| Compound | Symmetry | Case | Method | Result |
|---|---|---|---|---|
| orthorhombic Fe-Pt-Pd compound Fe2PtPd(110) slab | Pmmm | 4.3 Å film | DFT-PBE | D(E) averaged from about 0.2 eV below to about 0.2 eV above E_F 0.820 states/eV per atom; near-E_F spin polarization -65.90 %; largest local spin magnetic moment μ_spin 3.062 Bohr magnetons |
| Ag | - | slab model of the (001) surface, about 12 Å thick, with Au for the outermost Ag | DFT (LDA) | D(E) averaged from about 0.2 eV below to about 0.2 eV above E_F 0.257 states/eV per atom |